Simulation summary

[DFT (r2SCAN)] FeCuZn (space group P4/nmm): formation energy = 0.00 eV/atom